{"compound": "Mg2PdCu3", "space_group": "P6_3/mmc", "method": "r2SCAN", "energy width of the hyperbolic regime [eV]": 0.00, "chroma C*": 8, "L* colour parameter": 87, "a* (redness/greenness)": 2, "CIE b*": 7, "plasma energy (minimum over polarisation directions) [eV]": 6.30}